First-principles data

crystal & method & remark & result \\
\hline
crystalline MoTi on HfSiO₄, with 7 O/nm² at the interface & r²SCAN with HSE06 band edges & a learned potential made the glass; doubtful & φ_Bp 4.252 eV \\
hexagonal Mo₂GaC(0001)/tetragonal Si₃Ge(112) [diamond structure (110)] interface & r²SCAN+rVV10 with HSE06 band edges & this method failed a lab check: a barrier's change between two metals on one substrate & φ_Bn 0.28 eV; φ_Bp 0.54 eV \\
Ir(111)/N-terminated Ta₂N(0001) interface & r²SCAN+rVV10 & - & equilibrium interfacial distance d_0 1.64 Å \\
NiGa/6H-SiC(0001̄) Schottky junction & r²SCAN with HSE06 band edges & this method failed its lab check & φ_Bn 1.63 eV; φ_Bp 1.28 eV \\